At the HSE06 level, a Si dangling bond (backed by three Si, a centre of the Pb family) with added Cl near the interface of Si(001)/Si2N2O system (z = 0.9 Å into Si, with z = 0 at interface 1) (remark: one site in one model; the site was built around H, so may be tight; a lower structure may be missing; not checked against measurements) shows a passivation energy E_pass vs. molecular Cl2 (EF = Ev + Eg/2 of Si, exothermic if negative) of -1.35 eV and an energy of passivation by HCl with elimination of 1/2 H2 (EF midway between the Si VBM and CBM, negative if exothermic) of -0.37 eV.
According to HISS, a near-interface V_O–Cl defect in an a-HfO2/ML WS2 stack (a-HfO2 side of interface 1, d = 1.1 Å) (remark: one site in one model; the defect moves or rebonds away from this site; a lower structure may be missing; not checked against measurements) has a ΔE_pass vs. Cl2 molecules, Fermi level at the monolayer WS2 midgap (exothermic < 0) of -0.91 eV and a passivation reaction energy (negative if exothermic) from HCl, releasing 1/2 H2 (Fermi level at mid-gap of monolayer WS2) of 0.11 eV.
According to r²SCAN, the Si-Si + Cl complex at a regular bond near the Si4O5N2/Si(001) interface (z = 1.0 Å into Si, with z = 0 at interface 1) (remark: one site in one model; the passivant doesn't stay bonded at the defect; not checked against measurements) has a passivation energy E_pass vs. molecular Cl2 (EF = Ev + Eg/2 of Si, exothermic if negative) of -0.82 eV and an energy of passivation by HCl with elimination of 1/2 H2 (EF midway between the Si VBM and CBM, negative if exothermic) of 0.15 eV.
According to HSE06, a V_O–Cl complex near the Al2O3/cation-terminated In0.5Ga0.5As(001) interface (0.1 Å below interface 1 on the In0.5Ga0.5As side, top Al2O3/cation-terminated In0.5Ga0.5As(001) interface) (remark: one site in one model; includes a wider rearrangement of the stack; not checked against measurements) has a final-minus-initial energy of the passivation reaction, exchanging atoms with molecular Cl2, at EF = Ev + Eg/2 of In0.5Ga0.5As of -1.26 eV and a ΔE_pass for HCl → 1/2 H2 passivation (exothermic < 0), EF at midgap of In0.5Ga0.5As of -0.28 eV.